Simulation summary

Within r²SCAN, Ti₃Ga in Pmmn is found to have a total EPC strength λ of 0.463 and a mean free path of electrons at 300 K of 2.717 nm.

Within r²SCAN, TiAs in P63/mmc (+1.5% uniaxial strain along [11-20]) is found to have a total EPC strength λ of 0.199 and a mean free path of electrons at 300 K of 6.314 nm.

Zr₃HfCN₃ in Amm2 (lattice parameters set to Zr₃NbCN₃ values) was studied in r²SCAN, where its total EPC strength λ equals 0.545 and its mean free path of electrons at 300 K equals 7.240 nm.

Within PBEsol, Hf₂VCN₂ in Cm (remark: doubtful) is found to have a total EPC strength λ of 1.163 and a mean free path of electrons at 300 K of 0.943 nm.

Nb₃CN₂ in Ima2 was studied in r²SCAN, where its total EPC strength λ equals 0.351 and its mean free path of electrons at 300 K equals 7.705 nm.

Within r²SCAN, TiAl₂Si in Cmcm (lattice parameters set to ZrAl₂Si values) is found to have a total EPC strength λ of 0.375 and a mean free path of electrons at 300 K of 5.711 nm.

HfTi₂Sn in Pmmm was studied in r²SCAN, where its total EPC strength λ equals 0.556 and its mean free path of electrons at 300 K equals 2.762 nm.

IrPdSi₂ in Pmc2₁ was studied in r²SCAN, where its total EPC strength λ equals 0.385 and its mean free path of electrons at 300 K equals 6.505 nm.